DFT results

PBE predicts that ordered Mg0.5Zn0.5O [No. 65] has a volume of 12.8 Å³/atom.